crystal, space group, theory, result
Cs2NbAtBr5, Fmm2, r²SCAN+rVV10 shifted to the HSE06 gap, zero-frequency electronic refractive index 2.03; electronic part of the relative permittivity (εel) 4.13; refractive index at 589 nm 2.20; birefringence in the long-wavelength limit 0.117; optical anisotropy Δn (589 nm) 0.229; direct absorption onset at α = 1 μm⁻¹ 1.63 eV
AgAuCl4, C2/c, r²SCAN+rVV10 shifted to the HSE06 gap, zero-frequency electronic refractive index 2.18; electronic part of the relative permittivity (εel) 4.77; refractive index at 589 nm 2.46; birefringence in the long-wavelength limit 0.355; optical anisotropy Δn (589 nm) 0.637; direct absorption onset at α = 1 μm⁻¹ 2.19 eV
InCr2VO6, R3, r²SCAN+U shifted to the HSE06 gap, zero-frequency electronic refractive index 2.17; electronic part of the relative permittivity (εel) 4.70; refractive index at 589 nm 2.24; birefringence in the long-wavelength limit 0.032; optical anisotropy Δn (589 nm) 0.035; Abbe number (νd) 22
Ba3InBi3, P63/m, r²SCAN+rVV10 shifted to the HSE06 gap, zero-frequency electronic refractive index 3.13; electronic part of the relative permittivity (εel) 9.77; refractive index at 589 nm 3.51; birefringence in the long-wavelength limit 0.576; optical anisotropy Δn (589 nm) 1.033; direct absorption onset at α = 1 μm⁻¹ 1.37 eV
PrSm3S6, P21/m, r²SCAN+rVV10 shifted to the HSE06 gap, zero-frequency electronic refractive index 2.52; electronic part of the relative permittivity (εel) 6.35; refractive index at 589 nm 2.71; birefringence in the long-wavelength limit 0.028; optical anisotropy Δn (589 nm) 0.039; direct absorption onset at α = 1 μm⁻¹ 2.39 eV
KAmO2(CO3), P63/mmc, r²SCAN shifted to the HSE06 gap, zero-frequency electronic refractive index 1.80; electronic part of the relative permittivity (εel) 3.24; refractive index at 589 nm 1.88; birefringence in the long-wavelength limit 0.213; optical anisotropy Δn (589 nm) 0.178; direct absorption onset at α = 1 μm⁻¹ 2.56 eV
SrMgBe2H8, P-3, r²SCAN shifted to the HSE06 gap, zero-frequency electronic refractive index 1.78; electronic part of the relative permittivity (εel) 3.18; refractive index at 589 nm 1.82; birefringence in the long-wavelength limit 0.013; optical anisotropy Δn (589 nm) 0.014; Abbe number (νd) 30
BaSrTi2N4, P4mm, r²SCAN shifted to the HSE06 gap, zero-frequency electronic refractive index 2.63; electronic part of the relative permittivity (εel) 6.90; refractive index at 589 nm 2.92; birefringence in the long-wavelength limit 0.059; optical anisotropy Δn (589 nm) 0.112; direct absorption onset at α = 1 μm⁻¹ 1.98 eV